Simulation summary

[DFT (PBEsol)] hafnium gallium phosphide (Hf6GaP2) (P-62m) (remark: without LO-TO splitting): maximum zone-center phonon frequency (no LO-TO splitting) = 311 cm-1
[rVV10] yttrium gallium iodide (YGaI4) (C2/m) (remark: without LO-TO splitting): maximum zone-center phonon frequency (no LO-TO splitting) = 170 cm-1
[SevenNet-0 (machine-learned potential)] sodium silver thallium selenide (NaAg2TlSe2) (P-3m1) (remark: without LO-TO splitting): maximum zone-center phonon frequency (no LO-TO splitting) = 156 cm-1
[PET-OMat-S (machine-learned potential)] IrCu (P4/nmm) (remark: without LO-TO splitting): maximum zone-center phonon frequency (no LO-TO splitting) = 234 cm-1
[MACE-MPA-0 (machine-learned potential)] Mg4Sc5Al intermetallic (P4/mmm) (remark: without LO-TO splitting): maximum zone-center phonon frequency (no LO-TO splitting) = 262 cm-1
[DFT (PBEsol)] Zr2Sn intermetallic (I4/mcm) (remark: without LO-TO splitting): maximum zone-center phonon frequency (no LO-TO splitting) = 258 cm-1
[SevenNet-0 (machine-learned potential)] MgZr6Bi2 intermetallic (P-62m) (remark: without LO-TO splitting): maximum zone-center phonon frequency (no LO-TO splitting) = 319 cm-1
[SevenNet-l3i5 (machine-learned potential)] Pb2CdSn2S5 (R-3m) (remark: without LO-TO splitting): maximum zone-center phonon frequency (no LO-TO splitting) = 253 cm-1
[SevenNet-0+D3(BJ) (machine-learned potential)] lutetium bismuth oxide (LuBiO3) (Pnma) (remark: without LO-TO splitting): maximum zone-center phonon frequency (no LO-TO splitting) = 569 cm-1
[MACE-MPA-0 (machine-learned potential)] Co2PdNi2 intermetallic (I4/mmm) (remark: without LO-TO splitting): maximum zone-center phonon frequency (no LO-TO splitting) = 240 cm-1
[EAM (force field)] FeCo5Ni2 intermetallic (I4/mmm) (remark: without LO-TO splitting): maximum zone-center phonon frequency (no LO-TO splitting) = 315 cm-1
[PET-OMat-S (machine-learned potential)] hafnium niobium silicide (HfNb2Si2) (P4/mbm) (remark: without LO-TO splitting): maximum zone-center phonon frequency (no LO-TO splitting) = 439 cm-1
[PET-OMAD-S (machine-learned potential)] Rh2In2Sn intermetallic (P-3m1) (remark: without LO-TO splitting): maximum zone-center phonon frequency (no LO-TO splitting) = 194 cm-1
[EAM (force field)] CoCu6Al intermetallic (R-3m) (remark: without LO-TO splitting): maximum zone-center phonon frequency (no LO-TO splitting) = 282 cm-1
[DFT (PBEsol)] niobium titanium vanadium oxide (Nb2TiVO8) (Imm2) (remark: without LO-TO splitting): maximum zone-center phonon frequency (no LO-TO splitting) = 718 cm-1
[DFT (PBEsol)] CoCu2Al3 intermetallic (P3m1) (remark: without LO-TO splitting): maximum zone-center phonon frequency (no LO-TO splitting) = 367 cm-1
[vdW-DF-C09] lithium thallium chloride (Li2TlCl3) (Immm) (remark: without LO-TO splitting): maximum zone-center phonon frequency (no LO-TO splitting) = 367 cm-1
[DFT (PBEsol)] Pt8PdCu2 (C2/m) (remark: without LO-TO splitting): maximum zone-center phonon frequency (no LO-TO splitting) = 206 cm-1
[DFT (PBEsol)] Zr3Ir2PdAl3 intermetallic (P-62m) (remark: without LO-TO splitting): maximum zone-center phonon frequency (no LO-TO splitting) = 332 cm-1
[SevenNet-l3i5 (machine-learned potential)] magnesium palladium fluoride (MgPdF4) (Cmmm) (remark: doubtful: it relaxed to a cell whose proportions differ from the given one's by over 8%; without LO-TO splitting): maximum zone-center phonon frequency (no LO-TO splitting) = 474 cm-1
[DFT (PBEsol)] BaMgAu2Al2 intermetallic (P-3m1) (remark: without LO-TO splitting): maximum zone-center phonon frequency (no LO-TO splitting) = 295 cm-1
[MACE-MPA-0 (machine-learned potential)] La2ScTe2S2 (I4/mmm) (remark: without LO-TO splitting): maximum zone-center phonon frequency (no LO-TO splitting) = 453 cm-1
[EAM (force field)] Ta5Co (Cmmm) (remark: without LO-TO splitting): maximum zone-center phonon frequency (no LO-TO splitting) = 190 cm-1
[rVV10] lanthanum lead iodide (La2PbI2) (R-3m) (remark: without LO-TO splitting): maximum zone-center phonon frequency (no LO-TO splitting) = 138 cm-1